Computed values

| formula | space group | system | method | remark | result |
|---|---|---|---|---|---|
| interstitial oxygen at an asymmetric 70° grain boundary in hexagonal close-packed ruthenium, boundary planes (10 6̄ 4̄ 1)/(8 6̄ 2̄ 9̄) | - | rank 85 among 137 sites, lowest MLIP energy first, solute density 0.99 nm⁻² | LAK + Landauer transport | the same calculation in r2SCAN missed its lab check on pure metals' clean boundaries | change in specific resistance relative to the clean grain boundary 0.043 fΩ m²; specific resistance 0.808 fΩ m²; R̄ (incident from (10 6̄ 4̄ 1) grain) 53.3 %; R̄ (incident from (8 6̄ 2̄ 9̄) grain) 58.9 %; conductance per area from the Landauer formula 0.6940 ×10¹⁵ S/m² |
| otherwise bare Si(001)-(2×1) | - | reaction GeH2* → GeH* + H* (decomposition of an adsorbed fragment; the group's H moves to a surface Si atom that is two bonds from its site) bridging the two atoms of one dimer (Si and Si), 2.36 nm² slab cell | RPBE//r2SCAN+rVV10 | r2SCAN+rVV10 missed its lab check on barriers; the path was followed in a higher electronic state | reaction barrier 0.73 eV; activation energy for the back reaction 1.02 eV |
| Laves phase Mg₂Cu₃Si | - | J ⟂ [112̄0] within the (0001) surface plane, single crystal, Fuchs-Sondheimer-type diffuse surfaces with p = 0 | r2SCAN + a Boltzmann size-effect model | not checked against measurements; its bulk resistivity comes from a calculation that missed its lab check | ρ_film (5 nm, 295 K) 22.0 micro-ohm cm; ρ_film (10 nm, 295 K) 16.8 micro-ohm cm; ρ_film (20 nm, 295 K) 13.7 micro-ohm cm |
| Zr₂SbP | P6₃/mmc | r²SCAN geometry | LAK | - | areal ballistic conductance for transport normal to the (0001) plane 0.164 ×10¹⁵ S/m²; areal ballistic conductance for transport normal to the (101̄0) plane 0.202 ×10¹⁵ S/m²; areal ballistic conductance for transport normal to the (112̄0) plane 0.206 ×10¹⁵ S/m²; areal ballistic conductance for transport normal to the (101̄1) plane 0.202 ×10¹⁵ S/m² |
| gas-phase ligand exchange Ir(MeCp)(cod) + Al(CH3)3 → Ir(CH3)(cod) + Al(MeCp)(CH3)2 | - | cod: 1,5-cyclooctadiene | PW6B95-D3(BJ)//ωB97X-D3(BJ) | not checked against measurements | ΔH of reaction at 298 K 166.3 kJ mol⁻¹ |
| gas-phase protolysis Ir(MeCp)(chd) + HI → Ir(chd)I + MeCpH | - | MeCpH: 1-methylcyclopentadiene, chd: 1,3-cyclohexadiene | ωB97M-V//ωB97X-D3(BJ) | this method missed its lab check on transition metals' reaction enthalpies | ΔH of reaction at 298 K 87.3 kJ mol⁻¹; reaction Gibbs free energy (T = 100 °C, p = 1 bar) 68.7 kJ mol⁻¹; reaction Gibbs free energy (T = 200 °C, p = 1 bar) 64.1 kJ mol⁻¹; reaction Gibbs free energy (T = 300 °C, p = 1 bar) 59.7 kJ mol⁻¹; reaction Gibbs free energy (T = 400 °C, p = 1 bar) 55.5 kJ mol⁻¹ |
| amorphous InGaZnO_x (In/Ga/Zn molar ratio 5/1/6) | - | In atom (neighbours O at 2.12, 2.17, 2.18, 2.18, 2.24 and 2.24 Å; nearest metal Zn at 2.88 Å; 3.36 Å from the defect) at interstitial H (charge 0; as H on metal; nearest metals Zn at 1.7 Å, In at 2.5 Å, Zn at 3.1 Å, In at 3.1 Å and In at 3.3 Å) | r2SCAN | a learned potential made the glass; the structure isn't a minimum in HSE06; this form is never the stable one in HSE06 | s-channel spin population in the atom's projector augmented-wave sphere -0.002 electrons; p-electron spin moment of the atom within its PAW sphere -0.002 electrons; d contribution to the atomic spin moment inside the PAW sphere 0.000 electrons |
| indium gallium zinc oxide (InGaZnO₄) | P2/m | point defect Rh_Ga, cation-ordered structure, total magnetic moment 2 μB for q = 0 and 1 μB for q = -1 | DD-r2SCAN | from an extrapolated curve; such barriers missed their lab check, and real ones can be far lower | classical hole-capture energy barrier from the crossing of the configuration-coordinate curves, initial charge -1 1.70 eV |